r2SCAN+rVV10 gives Ba2Sc2Bi2P (I4/mmm) a bulk elastic modulus of 44 GPa.
DFT (r2SCAN) gives stannite HgCu2GeS4 (I-42m) a bulk elastic modulus of 77 GPa.
DFT (r2SCAN) gives Sc2SbO2 (I4/mmm) a bulk elastic modulus of 92 GPa.
r2SCAN+rVV10 gives Ba2SnTe5 (barium tin telluride) (Pnma) a bulk elastic modulus of 30 GPa.
DFT (r2SCAN) gives double perovskite tricalcium tungstate a bulk elastic modulus of 132 GPa.
DFT (r2SCAN) predicts that intermetallic Fe4Pt (I4/m) has a bulk elastic modulus of 197 GPa.
DFT (r2SCAN) predicts that intermetallic MgGaAl4 (Cmmm) has a bulk elastic modulus of 74 GPa.
DFT (r2SCAN) gives TaCrGaC (tantalum chromium gallium carbide) (P63mc) a bulk elastic modulus of 170 GPa.
DFT (r2SCAN) gives intermetallic MgPt6Zn5 (Immm) a bulk elastic modulus of 186 GPa.
DFT (r2SCAN) gives intermetallic ScPd4Pt (Cmmm) a bulk elastic modulus of 178 GPa.
r2SCAN+rVV10 predicts that C7H6BFO2 (P-1) has a bulk elastic modulus of 12 GPa.
DFT (r2SCAN) gives intermetallic Ti4Zn5Ga (C2/m) a bulk elastic modulus of 112 GPa.
DFT (r2SCAN) gives intermetallic Mg3PtAu2Ga3 (P-62m) a bulk elastic modulus of 93 GPa.
DFT (r2SCAN) gives Mg3HfPd4 (I4/mmm) a bulk elastic modulus of 114 GPa.
DFT (r2SCAN) gives intermetallic Ti4Ta2NbMo2 (P-1) a bulk elastic modulus of 165 GPa.
DFT (r2SCAN) predicts that BaAg3Ge (barium silver germanide) (I4mm) has a bulk elastic modulus of 58 GPa.
DFT (r2SCAN) predicts that intermetallic VFe4Pt5 (P4/mmm) has a bulk elastic modulus of 225 GPa.
DFT (r2SCAN) predicts that TaRu2P (tantalum ruthenium phosphide) (Pnma) has a bulk elastic modulus of 277 GPa.
DFT (r2SCAN) predicts that LaRh2PtB (lanthanum rhodium platinum boride) (P4/mmm) has a bulk elastic modulus of 178 GPa.
DFT (r2SCAN) predicts that intermetallic Zr2AgSn (P4/mmm) has a bulk elastic modulus of 109 GPa.
DFT (r2SCAN) gives Y2Rh4PtB4 (yttrium rhodium platinum boride) (Fmmm) a bulk elastic modulus of 198 GPa.
DFT (r2SCAN) predicts that NiTi2Te4 (nickel titanium telluride) (C2/m) has a bulk elastic modulus of 47 GPa.
r2SCAN+rVV10 predicts that Pr3AlN (praseodymium aluminum nitride) (Pm-3m) has a bulk elastic modulus of 80 GPa.
DFT (r2SCAN) gives Sc6SbS5 (C2/m) a bulk elastic modulus of 96 GPa.